Simulation summary

| Compound | Symmetry | Method | Shear modulus [GPa] | Tensile modulus [GPa] |
|---|---|---|---|---|
| CaTa2N2 | R-3m | r2SCAN meta-GGA | 153 | 372 |
| garnet-type La₃Sc₂Ga₃O₁₂ | - | DFT (PBEsol) | 72 | 186 |
| NbMo₂O₈F | No. 11 | r2SCAN+rVV10 | 48 | 113 |
| Nb-Rh-Pd compound NbRh₃Pd₂ | No. 160 | r2SCAN meta-GGA | 104 | 272 |
| beryllium gallium oxide (BeGa₂O₄) | No. 62 | r2SCAN+rVV10 | 117 | 298 |
| Lu6Os7Ga16 | Fm-3m | r2SCAN meta-GGA | 65 | 169 |
| Li-Pd-Al compound LiPdAl₂ | No. 225 | r2SCAN meta-GGA | 63 | 160 |
| Cr₂GeO₆ | No. 31 | r2SCAN meta-GGA | 131 | 335 |